r²SCAN+U+rVV10 gives monoclinic MnSn2O2Br2 [C2/m] a monolayer electron affinity of 3.27 eV, a layer thickness between outermost atomic planes of 3.89 Å, an interlayer d-spacing of the bulk of 6.69 Å and a shortest interlayer contact of 3.91 Å. r²SCAN+U+rVV10 gives monoclinic MnSnBr4 [C2/m] a monolayer electron affinity of 3.47 eV, a layer thickness between outermost atomic planes of 3.25 Å, an interlayer d-spacing of the bulk of 6.26 Å and a shortest interlayer contact of 3.76 Å. r²SCAN+rVV10 gives AuSnF6 [P-1] a monolayer electron affinity of 6.93 eV, a layer thickness between outermost atomic planes of 3.09 Å, an interlayer d-spacing of the bulk of 4.00 Å and a shortest interlayer contact of 2.66 Å. r²SCAN+rVV10 gives hexagonal TaSe2 [P6_3/mmc] a monolayer electron affinity of 5.38 eV, a layer thickness between outermost atomic planes of 3.35 Å, a layer strain upon isolation from the bulk of 0.0 %, an interlayer d-spacing of the bulk of 6.46 Å and a shortest interlayer contact of 3.70 Å. r²SCAN+rVV10 predicts that Pb(PF6)2 [P-4m2] has a monolayer electron affinity of 3.38 eV, a layer thickness between outermost atomic planes of 7.08 Å, a layer strain upon isolation from the bulk of -1.1 %, an interlayer d-spacing of the bulk of 7.20 Å and a shortest interlayer contact of 2.88 Å. r²SCAN+rVV10 gives monoclinic HgTeCl [C2/m] a monolayer electron affinity of 4.00 eV, a layer thickness between outermost atomic planes of 3.32 Å, an interlayer d-spacing of the bulk of 5.73 Å and a shortest interlayer contact of 3.26 Å. r²SCAN+rVV10 predicts that monoclinic PdPoBr2 [P2_1/m] has a monolayer electron affinity of 5.50 eV, a layer thickness between outermost atomic planes of 6.91 Å, an interlayer d-spacing of the bulk of 7.93 Å and a shortest interlayer contact of 3.65 Å. r²SCAN+rVV10 predicts that monoclinic CuTeBr [P2_1/c] has a monolayer electron affinity of 5.38 eV, a layer thickness between outermost atomic planes of 4.14 Å, an interlayer d-spacing of the bulk of 6.54 Å and a shortest interlayer contact of 3.49 Å. r²SCAN+rVV10 gives LiTl2CuSe2 [Ibam] a monolayer electron affinity of 2.56 eV, a layer thickness between outermost atomic planes of 5.88 Å, an interlayer d-spacing of the bulk of 8.24 Å and a shortest interlayer contact of 3.82 Å. r²SCAN+rVV10 gives orthorhombic CdSnSCl2 [Cmcm] a monolayer electron affinity of 3.02 eV, a layer thickness between outermost atomic planes of 4.85 Å, an interlayer d-spacing of the bulk of 6.48 Å and a shortest interlayer contact of 3.46 Å. r²SCAN+rVV10 gives triclinic CdSb2F12 [P-1] a monolayer electron affinity of 6.04 eV, a layer thickness between outermost atomic planes of 7.53 Å, an interlayer d-spacing of the bulk of 8.22 Å and a shortest interlayer contact of 2.81 Å. r²SCAN+rVV10 gives monoclinic PuO2(SeO3) [P2_1/m] a monolayer electron affinity of 5.73 eV, a net magnetic moment of the monolayer of 2 μB per formula unit, a layer thickness between outermost atomic planes of 3.21 Å, an interlayer d-spacing of the bulk of 5.27 Å and a shortest interlayer contact of 2.85 Å. r²SCAN+rVV10 gives rhombohedral Cu2PtBr6 [R-3] a monolayer electron affinity of 5.11 eV, a layer thickness between outermost atomic planes of 2.93 Å, a layer strain upon isolation from the bulk of 0.3 %, an interlayer d-spacing of the bulk of 6.06 Å and a shortest interlayer contact of 3.80 Å. r²SCAN+rVV10 predicts that monoclinic CdSb2F8 [C2/m] has a monolayer electron affinity of 2.04 eV, a layer thickness between outermost atomic planes of 3.36 Å, an interlayer d-spacing of the bulk of 4.91 Å and a shortest interlayer contact of 2.81 Å. r²SCAN+rVV10 gives triclinic HgSb2F12 [P-1] a monolayer electron affinity of 7.12 eV, a layer thickness between outermost atomic planes of 7.58 Å, an interlayer d-spacing of the bulk of 8.30 Å and a shortest interlayer contact of 2.81 Å. r²SCAN+rVV10 gives rhombohedral CmSI [R-3m] a monolayer electron affinity of 3.87 eV, a layer thickness between outermost atomic planes of 7.59 Å, a layer strain upon isolation from the bulk of 0.0 %, an interlayer d-spacing of the bulk of 10.90 Å and a shortest interlayer contact of 4.23 Å. r²SCAN+rVV10 predicts that triclinic C20H16N4O16Yb2 [P-1] has a monolayer electron affinity of 4.68 eV, a layer thickness between outermost atomic planes of 17.60 Å, an interlayer d-spacing of the bulk of 11.59 Å and a shortest interlayer contact of 1.68 Å. r²SCAN+rVV10 gives monoclinic C12H12CaN2O8 [P2_1/c] a monolayer electron affinity of 2.96 eV, a layer thickness between outermost atomic planes of 6.93 Å, a layer strain upon isolation from the bulk of 0.0 %, an interlayer d-spacing of the bulk of 7.74 Å and a shortest interlayer contact of 1.74 Å. r²SCAN+U+rVV10 gives trigonal VI2 [P-3m1] a monolayer electron affinity of 2.93 eV, a layer thickness between outermost atomic planes of 3.29 Å, a layer strain upon isolation from the bulk of 0.0 %, an interlayer d-spacing of the bulk of 6.76 Å and a shortest interlayer contact of 4.21 Å. r²SCAN+rVV10 predicts that triclinic NaCu2PaCl8 [P-1] has a monolayer electron affinity of 5.29 eV, a layer thickness between outermost atomic planes of 3.28 Å, an interlayer d-spacing of the bulk of 5.47 Å and a shortest interlayer contact of 3.59 Å. r²SCAN+rVV10 predicts that orthorhombic SnS [Cmc2_1] has a monolayer electron affinity of 3.09 eV, a layer thickness between outermost atomic planes of 2.96 Å, an interlayer d-spacing of the bulk of 5.74 Å and a shortest interlayer contact of 3.52 Å. r²SCAN+rVV10 predicts that rhombohedral Bi2SnTe4 [R-3m] has a monolayer electron affinity of 4.27 eV, a layer thickness between outermost atomic planes of 11.23 Å, a layer strain upon isolation from the bulk of -0.4 %, an interlayer d-spacing of the bulk of 14.13 Å and a shortest interlayer contact of 3.89 Å. r²SCAN+rVV10 predicts that tetragonal CaIF [P4/nmm] has a monolayer electron affinity of 2.02 eV, a layer thickness between outermost atomic planes of 5.81 Å, a layer strain upon isolation from the bulk of -0.2 %, an interlayer d-spacing of the bulk of 9.00 Å and a shortest interlayer contact of 4.28 Å. r²SCAN+rVV10 predicts that triclinic Mn2IrS6 [P-1] has a monolayer electron affinity of 5.58 eV, a layer thickness between outermost atomic planes of 2.83 Å, an interlayer d-spacing of the bulk of 5.75 Å and a shortest interlayer contact of 3.59 Å. r²SCAN+rVV10 gives Cu(IO3)2 [P21/m] a monolayer electron affinity of 4.75 eV, a net magnetic moment of the monolayer of 1 μB per formula unit, a layer thickness between outermost atomic planes of 6.62 Å, an interlayer d-spacing of the bulk of 8.15 Å and a shortest interlayer contact of 2.89 Å. r²SCAN+rVV10 gives PtO2 [P-3m1] a monolayer electron affinity of 5.16 eV, a layer thickness between outermost atomic planes of 1.89 Å, a layer strain upon isolation from the bulk of -0.5 %, an interlayer d-spacing of the bulk of 4.02 Å and a shortest interlayer contact of 2.82 Å. r²SCAN+U+rVV10 predicts that monoclinic MgCo2Mn4O12 [C2] has a monolayer electron affinity of 6.38 eV, a net magnetic moment of the monolayer of 12 μB per formula unit, a layer thickness between outermost atomic planes of 6.88 Å, an interlayer d-spacing of the bulk of 9.47 Å and a shortest interlayer contact of 2.95 Å. r²SCAN+rVV10 predicts that rhombohedral UIBrF [R3m] has a monolayer electron affinity of 3.62 eV, a net magnetic moment of the monolayer of 3 μB per formula unit, a layer thickness between outermost atomic planes of 4.15 Å, a layer strain upon isolation from the bulk of 0.0 %, an interlayer d-spacing of the bulk of 7.39 Å and a shortest interlayer contact of 4.06 Å. r²SCAN+rVV10 gives CuAu2F8 [P-1] a monolayer electron affinity of 6.56 eV, a net magnetic moment of the monolayer of 1 μB per formula unit, a layer thickness between outermost atomic planes of 2.76 Å, an interlayer d-spacing of the bulk of 5.09 Å and a shortest interlayer contact of 2.66 Å. r²SCAN+rVV10 predicts that monoclinic Bi(NO3)3 [P2_1/c] has a monolayer electron affinity of 4.82 eV, a layer thickness between outermost atomic planes of 9.60 Å, an interlayer d-spacing of the bulk of 10.89 Å and a shortest interlayer contact of 2.93 Å. r²SCAN+U+rVV10 predicts that CrIrBr6 [C2] has a monolayer electron affinity of 4.72 eV, a net magnetic moment of the monolayer of 3 μB per formula unit, a layer thickness between outermost atomic planes of 2.86 Å, a layer strain upon isolation from the bulk of 0.0 %, an interlayer d-spacing of the bulk of 6.10 Å and a shortest interlayer contact of 3.80 Å. r²SCAN+rVV10 gives tetragonal CmOAt [P4/nmm] a monolayer electron affinity of 2.91 eV, a layer thickness between outermost atomic planes of 6.25 Å, a layer strain upon isolation from the bulk of 0.0 %, an interlayer d-spacing of the bulk of 9.50 Å and a shortest interlayer contact of 4.34 Å.